First-principles data

crystal, symmetry, theory, magnetization M [Bohr magnetons per atom]
Mn2FeHf3Sb6, P-31m, DFT-PBEsol, 0.65